Within HSE06, tetragonal MgAg₂SiTe₄ in I-42m is found to have a calculated smallest direct gap of 1.427 eV and a hole mass (harmonic mean over directions) of 0.303 m_e. orthorhombic TiRuNi₃In₃ in Amm2 was studied in MACE-MPA-0 (machine-learned potential), where its lowest optical phonon at the zone centre (negative if imaginary) equals 54.49 cm⁻¹.